First-principles data

Crystal; Space group; Case; Theory; Remark; Result; experiment
Ba2AuBi; Fm-3m; -; evGW0@r2SCAN; -; calculated lowest direct band-gap energy E_dir 1.314 eV; -
ordered Si0.5Ge0.5; P-3m1; +1.5% biaxial strain parallel to (0001), zero out-of-plane strain; hybrid DFT (HSE06); -; "calculated lowest direct band-gap energy E_dir 0.603 eV; E(ε) − E(0) 5.959 meV per atom; mean in-plane stress σ∥ (positive = tensile) 3.139 GPa"; -
ordered CdS0.75Te0.25; P3m1; -; hybrid DFT (HSE06); -; calculated lowest direct band-gap energy E_dir 0.741 eV; -
Ag2HgGeS3Se; Cm; -; DFT-PBEsol; doubtful: the gap is so narrow that the bands may be crossed or inverted; calculated lowest direct band-gap energy E_dir 0.016 eV; -
CuAu-ordered Ga0.5Al0.5N; -; at 7.5 gigapascals; HLE17; -; calculated lowest direct band-gap energy E_dir 3.628 eV; -
SbNbO4; Cmc2_1; (001) plane strained biaxially by -1.6%; r2SCAN+SOC; -; calculated lowest direct band-gap energy E_dir 2.736 eV; unstrained SbNbO4 (Pna21): band gap = 3.1 eV (powder)
YSc2InN4; P4/mmm; -; DFT-PBEsol; -; calculated lowest direct band-gap energy E_dir 0.383 eV; -
ordered Cs0.25Rb0.5K0.25F; Imm2; -; PBE0; -; calculated lowest direct band-gap energy E_dir 7.477 eV; -
BeZnTe2; Pmn2_1; -; hybrid DFT (HSE06); -; "calculated lowest direct band-gap energy E_dir 2.677 eV; mh* (harmonic average over directions) 0.312 m_e"; -
K3Ta2NbO9; Cmmm; -; mTASK; -; calculated lowest direct band-gap energy E_dir 3.224 eV; -
InAl2P3; Imm2; same cell size and shape as InAl2As3; DFT-PBEsol; -; calculated lowest direct band-gap energy E_dir 1.366 eV; -
RbMg4SbBi2; P4/mmm; -; HISS; -; calculated lowest direct band-gap energy E_dir 1.518 eV; -
AuRhF4; Cmmm; -; PBEsol0; -; calculated lowest direct band-gap energy E_dir 2.366 eV; -
AgAlS2; P3m1; (0001) plane strained biaxially by +3%; HISS; -; calculated lowest direct band-gap energy E_dir 3.626 eV; unstrained AgAlS2 (chalcopyrite, I-42d): band gap = 3.13 eV
Y3Sc2InN6; C2/m; under uniaxial strain of +3.6% in the [010] direction, other dimensions fixed; DFT (LDA); -; calculated lowest direct band-gap energy E_dir 0.590 eV; -
ordered SrSe0.75Te0.25; I4/mmm; same cell size and shape as Ba4Se3Te; hybrid DFT (HSE06); -; calculated lowest direct band-gap energy E_dir 3.001 eV; -